Calculated properties

According to DFT (r2SCAN), the sulfur-oxygen pair (S_N–O_N) in wurtzite aluminum nitride (space group #186) (charge 0, C1 symmetry, atom: the defect's O, with 3 Al as neighbours) has a largest principal self-force constant with all other atoms frozen of 27.2 eV/Å², an intermediate principal value of the onsite force-constant tensor Φii (all other atoms clamped) of 17.9 eV/Å² and an on-site force constant along the softest direction (all other atoms fixed) of 5.14 eV/Å².